DFT results

## diffusion of the pair of substitutional C and a vacancy on Si sites along the (112)[1-10] symmetric tilt grain boundary in C11b WSi2
RPBE results
remark: not checked against measurements
segregation energy referenced to the identical defect in bulk WSi$_{2}$ (negative values favor segregation): -3.24 eV